monoclinic TeI3 in Cm
functional: HSE06+D3
avg. 1NN shell distance (I site): 2.923 angstrom